{"formula": "IrNiO4", "sg": "Cmmm, no. 65", "xc": "r2SCAN", "net magnetic moment μ [μ_B/atom]": 0.00}
{"formula": "CaGdTiMoO6", "sg": "P21", "xc": "r²SCAN+U", "remark": "the magnetic order is undecided", "net magnetic moment μ [μ_B/atom]": 0.00}